{"compound": "trigonal SiGe", "space_group": "P3m1, No. 156", "system": "+1% biaxial strain in the (10-10) plane", "method": "GFN1-xTB (tight binding)", "remark": "doubtful: the gap is so narrow that the bands may be inverted", "mean electron mass [electron masses]": 0.33}
{"compound": "ZrPI", "system": "sheet", "method": "DFT-PBEsol", "mean electron mass [electron masses]": 0.57}
{"compound": "orthorhombic Al2Ga2InP5", "space_group": "Imm2, No. 44", "system": "-3.6% biaxial strain in the (010) plane, other dimensions held", "method": "DFT (LDA)", "mean electron mass [electron masses]": 0.35}
{"compound": "CdZnTe2", "space_group": "P3m1", "method": "DFT-PBE", "mean electron mass [electron masses]": 0.06}
{"compound": "A-type La2O3", "system": "+1.6% biaxial strain in the (0001) plane, other dimensions held", "method": "DFT-PBEsol", "mean electron mass [electron masses]": 1.25}
{"compound": "ZrHfS4", "system": "sheet, +2.4% uniaxial strain along a shortest lattice vector", "method": "GLLB-SC", "mean electron mass [electron masses]": 0.45}
{"compound": "monoclinic Ga3InN4", "space_group": "Cm, No. 8", "method": "DFT-PBE", "mean electron mass [electron masses]": 0.10}
{"compound": "cubic SnMgO3", "space_group": "Pm-3m, No. 221", "method": "GLLB-SC", "mean electron mass [electron masses]": 0.29}
{"compound": "tetragonal Ca4NSbBr2", "space_group": "I-4m2, No. 119", "method": "GLLB-SC", "mean electron mass [electron masses]": 0.45}
{"compound": "monoclinic Al3In3PAs5", "space_group": "Cm, No. 8", "system": "-4.5% uniaxial strain along [001], other dimensions held", "method": "DFT (LDA)", "mean electron mass [electron masses]": 0.07}
{"compound": "Sb3AsSe3", "space_group": "R3m", "system": "+2.4% uniaxial strain along [1-100]", "method": "PBE+D3(BJ)", "remark": "doubtful", "mean electron mass [electron masses]": 0.95}
{"compound": "LiInO2", "space_group": "I41/amd", "system": "at 5 GPa", "method": "DFT-PBEsol", "mean electron mass [electron masses]": 0.31}
{"compound": "trigonal TiZrHfO6", "space_group": "P3m1, No. 156", "method": "DFT-PBEsol", "mean electron mass [electron masses]": 1.88}
{"compound": "tetragonal Hf2SrBaO6", "space_group": "P4/mmm, No. 123", "method": "DFT-PBE", "mean electron mass [electron masses]": 0.49}
{"compound": "rhombohedral Ge3Si3N8", "space_group": "R3, No. 146", "system": "-1.6% biaxial strain in the (0001) plane", "method": "DFT (LDA)", "mean electron mass [electron masses]": 0.43}
{"compound": "trigonal Sc3YLu2O9", "space_group": "P3m1, No. 156", "method": "DFT-PBEsol", "mean electron mass [electron masses]": 1.36}